Simulation summary

When a (010) slab of orthorhombic TiNiSi (7.3 Å thin film) is calculated with GGA-PBEsol, the work function Φ is 4.52 eV.

We ran HSE on a neutral O monovacancy (v_{O}) (2-fold site) in PbVO3 in No. 99 (simulation box of 30 atoms) and found that its net spin magnetization integrated over the cell is 6 μ_B and its largest single-site spin moment (m_max) is 1.036 μ_B.

We ran GGA-PBE on SnSiGe2 in No. 115 and found that its V/N is 25.6 Å³ per atom.

When an Au substitutional on Pt (AuPt) (next to 8 Co and 4 Mn) in Mn3Co3Pt2 in No. 99 (Au doping level: 25%) is calculated with GGA-PBE (remark: not the ground state), the lattice parameter along the a axis is 3.823 Å, the c-axis lattice parameter is 7.417 Å, the doped-site bond distance d_avg, averaged over the 12 nearest neighbours is 2.667 Å and the volumetric strain based on volume per atom is 1.397 %.